Calculations on CaCu2MgN2 [P-4m2] with AFQMC on cohesion (against r2SCAN) yield an AFQMC correction to the cohesive energy of -0.24 eV atom⁻¹. Calculations on CdCN2 [R-3m] with AFQMC on cohesion (against r2SCAN) yield an AFQMC correction to the cohesive energy of -0.07 eV atom⁻¹. With AFQMC on cohesion (against r2SCAN), we obtain for BeLiSb [P63mc] an AFQMC correction to the cohesive energy of 0.07 eV atom⁻¹. With AFQMC on cohesion (against r2SCAN), we obtain for Be2MgAs2 [P-3m1] an AFQMC correction to the cohesive energy of -0.09 eV atom⁻¹. With AFQMC on cohesion (against r2SCAN), we obtain for calcium titanate-type Al2MgO4 an AFQMC correction to the cohesive energy of -0.02 eV atom⁻¹. With AFQMC on cohesion (against r2SCAN), we obtain for Be2MgP2 [P-3m1] an AFQMC correction to the cohesive energy of -0.04 eV atom⁻¹.